First-principles data

[r2SCAN] Ni2O5S (C2/m): V/N = 12 Å^3/atom
[HSE06] O6SnSr4 (R-3c): E_form = -2.5 eV/atom
[Boltzmann equation in r²SCAN+U] perovskite-type copper(II) tantalate (Pmmm), temperature: 300: mean relative phonon linewidth at room temperature (r2SCAN+U) = 2.0 %, κC/(κP + κC) at room temperature (r2SCAN+U phonon BTE) = 6.80 %
[phonons alone in r²SCAN, at 300 K] AlNbZn2 (P4/mmm), spin-orbit: if heavy: intrinsic (phonon-limited) resistivity ρe-ph at room temperature (r²SCAN plus SOC correction, if any) = 7.38 μΩ cm, electron MFP at room temperature (r²SCAN, incl. SOC correction if any) = 25.3 nm
[r2SCAN] Cs5TlSc2(BO3)4 (P-3m1): net spin moment = 0.0 μB per atom
[PBEsol] AlPt4TiZn2 (P4/mmm): calculated density = 14.34 g/cc, energy relative to competing phases = 34 meV per atom, density of states at the Fermi level = 0.30 per eV per atom
[r2SCAN] B2CoFe5 (I-4m2): G = 131 GPa, Young's modulus (Y) = 326 GPa
[r2SCAN] WCoB (Pnma), (013) surface, no spin: surface energy σ = 3.7 J/m²
[r2SCAN] TiNbS3 (P3m1): V/N = 18 Å^3/atom
[r²SCAN+U] CuK3O2 (P4_12_12): V/N = 20 Å^3/atom
[r²SCAN, from the optical spectrum] O8SrTa3 (Amm2): intraband plasma frequency = 2.55 eV
[r²SCAN+U] CoNi3O4 (Pm-3m): site magnetic moment (max.) = 2.58 μ_B, volume magnetization μ0M = 0.00 T, energy by which FM order is favored over the best competing order = -98 meV per magnetic atom